Simulation summary

crystal; system; theory; remark; result
Si3Ge:Pb (P-4m2, 12.5% of Ge sites, [Pb] = 1.5×10²¹ cm⁻³); atomically ordered alloy, neutral dopants on a regular lattice, r2SCAN cell of the dopant-free crystal, SOC off; LAK on r2SCAN geometries; not checked against measurements; "conduction valley energy at k = 0.33·Z (from Γ) relative to the CBM in the undoped host 0.156 eV; doping-induced change in the energy of the electron valley at 0.33 along the Γ→Z line above the conduction band edge 0.103 eV"
Si3Ge in the P-4m2 structure with 2.08% substitution of Si by S (7.5×10²⁰ cm⁻³); ordered alloy, neutral dopants (periodic supercell), site neighbored by 2 Si and 2 Ge, pristine r2SCAN lattice, site symmetry mm2, spin-orbit coupling excluded; TASK on r2SCAN geometries; "not checked against measurements; another form is close in energy, and other methods may prefer it; its carriers are neither clearly free nor bound"; conduction valley energy at k = 0.33·Z (from Γ) relative to the CBM in the undoped host 0.254 eV